First-principles data

GaN, nearest-neighbor $\mathrm{B_{Ga}}$–$\mathrm{S_{N}}$ pair, charge +1, Cs symmetry, local vibrational mode: the 5th highest of 8, in a phonon gap | r2SCAN | mode kinetic energy fraction on N at 1.59 Å from the defect B atom (higher value of 2 such neighbors) 0.28 | proportion of the vibrational mode's kinetic energy carried by an N neighbour 1.59 Å away from the B of the defect (lesser share of 2 such neighbours) 0.26 | fraction of the mode's kinetic energy localized on the defect's B atom 0.20 | normalized kinetic energy distribution (KED) weight in the mode for a neighboring N atom 1.60 Å away from the defect's B 0.07 | normalized kinetic energy distribution (KED) weight in the mode for a neighboring S atom 2.09 Å away from the defect's B 0.04 | angle of the mode eigenvector to the crystallographic c axis at the defect's boron atom 86 deg